compound; space group; case; method; remark; result
CoNi₅; No. 123; -1.6% uniaxial strain along [110]; mBEEF; -; "D(E) averaged from about 0.2 eV below to about 0.2 eV above E_F 0.997 states/eV per atom; spin polarization near the Fermi level -74.32 %; largest local magnetic moment (spin contribution) 1.952 μB"
MgCuInSn; No. 156; -; PBEsol; -; "D(E) averaged from about 0.2 eV below to about 0.2 eV above E_F 0.275 states/eV per atom; G_VRH 30.49 GPa; polycrystalline Young's modulus (Hill) 77.79 GPa; C11 94.31 GPa; C12 38.43 GPa; C13 33.35 GPa"
Cd4ZnGa; P4/mmm; -; rev-vdW-DF2; -; D(E) averaged from about 0.2 eV below to about 0.2 eV above E_F 0.326 states/eV per atom
Ca₅Mg; No. 123; -; LDA; -; D(E) averaged from about 0.2 eV below to about 0.2 eV above E_F 1.242 states/eV per atom
In4NAs3; P3m1; at 6 GPa; LDA; -; D(E) averaged from about 0.2 eV below to about 0.2 eV above E_F 0.101 states/eV per atom
PtCu₂; No. 164; -; r²SCAN; -; "D(E) averaged from about 0.2 eV below to about 0.2 eV above E_F 0.335 states/eV per atom; mean magnitude of the group velocity on the Fermi surface 8.806 10⁵ m/s"
CsCl-type RhAl; -; -1% biaxial strain in the (110) plane; PBEsol; -; "D(E) averaged from about 0.2 eV below to about 0.2 eV above E_F 0.289 states/eV per atom; mean magnitude of the group velocity on the Fermi surface 5.447 10⁵ m/s; elastic strain energy 3.364 meV atom⁻¹; ⟨σ_∥⟩ (tension positive) -4.225 GPa"
Mn2OsSi; Pmmm; +2.4% biaxial strain in the (100) plane, other dimensions held; PBEsol; doubtful; "D(E) averaged from about 0.2 eV below to about 0.2 eV above E_F 0.508 states/eV per atom; mean magnitude of the group velocity on the Fermi surface 2.697 10⁵ m/s; spin polarization near the Fermi level 87.43 %; largest local magnetic moment (spin contribution) 2.824 μB; elastic strain energy 23.31 meV atom⁻¹; ⟨σ_∥⟩ (tension positive) 12.44 GPa"
W₃Mo₅; No. 5; on the lattice of Ta3Mo5; r²SCAN+SOC; -; D(E) averaged from about 0.2 eV below to about 0.2 eV above E_F 0.492 states/eV per atom
Ca₂PdAu; No. 225; +1% biaxial strain in the (110) plane, other dimensions held; MS2; -; "D(E) averaged from about 0.2 eV below to about 0.2 eV above E_F 0.438 states/eV per atom; mean magnitude of the group velocity on the Fermi surface 7.246 10⁵ m/s; elastic strain energy 1.777 meV atom⁻¹; ⟨σ_∥⟩ (tension positive) 1.190 GPa"
AgCu₅; No. 47; -; HSEsol; -; D(E) averaged from about 0.2 eV below to about 0.2 eV above E_F 0.221 states/eV per atom
Ga3AlP2Sb2; P3m1; on the lattice of Ga3AlAs2Sb2; rVV10; -; D(E) averaged from about 0.2 eV below to about 0.2 eV above E_F 0.057 states/eV per atom